Computed values

[DFT (PBEsol)] Cu₂NiSn (Pm), uniaxial [100] strain of -0.5%: cell length a = 4.651 Å, b = 4.278 Å, lattice parameter c = 5.334 Å, crystallographic density Dx = 9.529 g/cm^3, mean nearest-neighbour distance = 2.577 Å, minimum first-shell coordination distance d_min of Cu = 2.537 Å
[DFT (PBE)] Mg4Zn3O7 (R3m), at 8 GPa: cell length a = 2.987 Å, lattice parameter c = 51.13 Å, crystallographic density Dx = 5.111 g/cm^3, mean nearest-neighbour distance = 2.102 Å, minimum first-shell coordination distance d_min of O = 2.084 Å, maximum distance from O to its first-shell neighbors = 2.138 Å